crystal  symmetry  system  functional  result
Fe2Co2Ni  I4mm  -  PBEsol  density of electronic states g(E) within roughly 0.2 eV on either side of the Fermi level 1.254 states/eV per atom; electron spin polarization in an energy window around E_F -74.08 %; largest local magnetic moment (spin contribution) 2.552 μB
HSnPO3  -  nanosheet  r2SCAN  average electron effective mass 1.46 m0
ZrSi5N8  I-4  -  PBE  mass density 3.802 g/cc; mean nearest-neighbor separation 1.768 angstrom; a 6.715 angstrom; c lattice constant 6.659 angstrom; mean bond length between the Zr site and its 4 nearest neighbours 2.010 angstrom
elemental silver  R-3m  +3% uniaxial deformation along [1-100]  EAM (force field)  ΔE vs. the undeformed cell 4.627 meV per atom; uniaxial stress (+ tensile, − compressive) 2.856 GPa